DFT results

We ran PBE on NaEuAsS4 (space group #40) and found that its energy of formation is -0.96 eV per atom.

We ran PBE on La2ReO6 (space group #139) and found that its largest atomic moment is 0.12 μB, its magnetisation is 0.03 T, its size of the spin polarisation at Fermi level is 47 % and its lead of parallel spins over the best other order is 0.1 meV per magnetic atom.